Computed values

Task: estimate the optB86b-vdW on r2SCAN geometries result for Pt diffusing by the vacancy mechanism in V2N (P-31m, trigonal) (on V's site, paired with a vacancy of V) (remark: not checked against measurements; activation energies built on it missed their lab check).
Answer: activation energy for migration within the (001) plane 2.64 eV, upper bound on the 3D migration barrier 2.78 eV and highest transition-state energy among the impurity hops, referenced to the ground-state impurity–vacancy complex 1.30 eV

Task: estimate the LAK on r2SCAN geometries result for an O atom (bonded to 4 Zn; 3.89 Å from the defect) at an O vacancy holding one H (charge -1; as H on metal; the missing O was bonded to 1 Ga and 3 Zn; nearest metals Zn at 1.8 Å, Zn at 1.9 Å, Zn at 1.9 Å, Ga at 2.3 Å and Zn at 3.2 Å) in amorphous gallium-zinc oxide (1:2 Ga:Zn) (remark: such values missed their lab check; a learned potential made the glass; metals trap two of the electrons, and in HSE06 such forms are almost never as stable as charge +1).
Answer: ¹⁷O C_Q 2.15 MHz

Task: estimate the r²SCAN result for F on O's site next to Si on Y's site in cubic Y2O3 (Ia-3) (charge 0, C1 symmetry, atom: the defect's F, with 3 Y as neighbours).
Answer: single-atom spring constant k_max along the stiffest direction with all other atoms clamped 11.2 eV/Å², self-force constant along the middle principal axis with the rest of the lattice frozen 5.03 eV/Å² and minimum principal value of the onsite force-constant tensor Φii (all other atoms clamped) 2.15 eV/Å²

Q: What does PBEsol on rescaled r2SCAN geometries give for a free-standing (001) slab, 1.05 nm thick, of Ni2Si (Pnma, orthorhombic) (18 atomic layers, both faces Ni-terminated and cut 0.64 Å above the next Si layer)?
A: The DOS at EF is 0.466 states/(eV atom).

Task: estimate the DD-r2SCAN result for a P–C defect pair (P_C–C_i) in 4H-SiC (on the hexagonal site of C, net spin 1 μB at charge 0 and 0 μB at charge -1).
Answer: charge-state transition level (0/-1) referenced to the VBM 2.48 eV and charge-state transition level (0/-1) under the CBM 1.02 eV

Q: What does a mean-field microkinetic model on r2SCAN+rVV10//rev-vdW-DF2 (worse than guessing on published processes) give for thermal ALD of Cu on Cu(111) from Cu(P(CH3)3)Cp, then HI, then H2 (doses: 10 Pa for 2 s then 100 Pa for 10 s then 100 Pa for 10 s, with 5 s purges) (remark: this model missed its lab check; the precursor already loosens a ligand as it lands; the model has no sink for the precursor's carbon, so any that stays limits growth)?
A: The ALD window lower temperature limit, 50–400 °C scan is 100 °C.

Task: estimate the r2SCAN+rVV10 result for a C atom (in C5HF6O2; bonded to 3 F and C; C-F 1.32 to 1.35 Å, C-C 1.55 Å) of reacted hexafluoroacetylacetone (enol) (split into C5HF6O2 (on In) and H (on O)) on hydroxylated bixbyite In2O3(111), with 3.4 bridging OH per nm² (coverage 0.56 per nm²) (remark: other products may be lower).
Answer: height z (z = 0 at the top heavy atom of the adsorbate-free surface) 2.1 Å

Task: estimate the GGA-PBEsol result for the band of the O-H stretch of OH bonded to Hf and Si (one mode per cell) at the reacting site after the step O-Hf(OMe)3* + H2O → O-Hf(OH)(OMe)2* + MeOH (earlier: Hf(OMe)4 monomer binds at O-H and loses OMe as MeOH) on α-cristobalite SiO2(101) with 4.9 single silanols per nm² (1.6 nm² cell) (remark: not checked against measurements; the product may have lower forms).
Answer: IR intensity per cell with the field normal to the surface 19 km/mol